Simulation summary

- BaCaZnP$_2$ (100) [Cmc2$_1$], 4.2 Å film: r2SCAN+rVV10 calculated band gap 1.17 eV
- Ca$_3$Cu$_2$Mn$_2$Sb$_4$ [P$\bar{3}$m1], neutral missing Sb atom (3-fold site), 33-atom cell, from the pure elements: r2SCAN meta-GGA defect formation energy 4.05 eV
- Hf$_2$Zr$_2$TaS$_{10}$ [P$\bar{3}$m1], neutral H interstitial defect, 45-atom cell: r2SCAN+D3(BJ) maximum host-atom displacement 0.120 Å
- Ca$_5$Pb$_3$ [P6$_3$/mcm], Ag on the Pb site, 1 in 12: DFT (PBEsol) electronic density of states near the Fermi level (within about 0.4 eV) 0.604 states/eV per atom
- Al$_3$PSb$_2$ [P3m1], Ge on the P site (site 2 of 2), 1 in 8: DFT-LDA (remark: doubtful: it includes the strain energy of another functional's geometry) substitution energy E$_{sub}$ 1.26 eV
- ThOHCl [R$\bar{3}$m], sheet, 2 layers: HSE06+D3(BJ) calculated band gap 5.43 eV
- MoRh$_4$Pt$_4$ (100) [I4/mmm], 16.3 Å film: DFT (PBEsol) electronic density of states near the Fermi level (within about 0.2 eV) 1.175 states/eV per atom
- MgZr$_3$Rh$_4$ [R$\bar{3}$m]: r2SCAN+D3(BJ)-ATM electronic density of states near the Fermi level (within about 0.2 eV) 0.775 states/eV per atom